DFT results

WC-type TaN with Cu substituted on Ta sites at the (112̄2) twin boundary, energetically preferred site, 0.84 nm² of boundary area per solute atom
functional: r²SCAN
r_min(Cu–N) measured from the solute: 1.87 Å
r_min(Cu–Ta) measured from the solute: 2.48 Å
Bader partial charge of the Cu impurity atom: -0.09 e
magnetic moment of the Cu solute (Hirshfeld): 0.00 μ_B
volume of the Voronoi polyhedron around the Cu solute: 17.2 Å^3